Simulation summary

substitutional germanium impurity at the Σ5 (210)[001] symmetric tilt grain boundary in face-centered cubic copper, 0 K tensile test normal to the GB at fixed cross section, one Ge solute per 0.14 nm² of GB, bicrystal model with 30 sites, 3.6 Å smallest width and 12 Å GB spacing, elongation relative to the clean bicrystal, tension positive; GGA-PBEsol; tensile stress at 0% strain: -3.6 GPa; tensile stress at 3% strain: 2.7 GPa; tensile stress at 6% strain: 7.9 GPa; tensile stress at 9% strain: 12.0 GPa; tensile stress at 12% strain: 14.3 GPa; tensile stress at 15% strain: 15.9 GPa
perfect crystal of bcc Mo, uniaxial tensile strain perpendicular to (321) at 0 K, no Poisson contraction or shear, minimal cell precluding slip, positive in tension; r2SCAN meta-GGA; tensile stress at 0% strain: -0.1 GPa; tensile stress at 3% strain: 11.5 GPa; tensile stress at 6% strain: 20.7 GPa; tensile stress at 9% strain: 27.9 GPa; tensile stress at 12% strain: 33.3 GPa; tensile stress at 15% strain: 37.1 GPa
interstitially P-doped Σ9 (114)[1-10] symmetric tilt GB of bcc W, 0 K tensile test normal to the GB at fixed cross section, one P solute per 0.21 nm² of GB, bicrystal model with 34 sites, 4.5 Å smallest width and 13 Å GB spacing, elongation relative to the clean bicrystal, tension positive; GGA-PBEsol (remark: not fully relaxed); tensile stress at 15% strain: 17.8 GPa